* Be₄IBrF₆ (space group No. 8): DFT (r2SCAN) average volume per atom 17.3 Å^3/atom